Simulation summary

Crystal, Space group, Functional, DOS(EF) [per eV per atom]
Ir4PdTi5, P4/mmm, r²SCAN, 0.84
CaCuAg, P21/c, r²SCAN, 0.43
CuScGeTe3, Cmcm, r2SCAN+rVV10, 0.12
WCo7, Fm-3m, r²SCAN, 0.90
CaPd3Sn2, C2/m, r²SCAN, 0.46
Ni4Sc3Si4, Immm, r²SCAN, 0.43
Bi3Ti13, Amm2, r²SCAN, 0.57
Al2La5Sn5, C2/m, r²SCAN, 0.44
Pt3RhSb4, P2/m, r²SCAN, 0.41
Mo3W4, I4/mmm, r²SCAN, 0.48
Cu6LiRh, P-6m2, r²SCAN, 0.43
Hf3TaV8, P3m1, r²SCAN, 1.25
Cu2HfIn, Fm-3m, r²SCAN, 0.30
Au3TaZn2, P4/mmm, r²SCAN, 0.34
CuIn2Y, I4/mmm, r²SCAN, 0.28
Ba2CuPt, P2_1/m, r²SCAN, 0.58